First-principles data

| Formula | Space group | Theory | Remark | Calculated binding energy of the exciton that the optical gap counts [eV] |
|---|---|---|---|---|
| Bi2MgS4 | Fd-3m | the Wannier-Mott model (on r2SCAN's masses and permittivity) | by the Wannier-Mott model | 0.08 |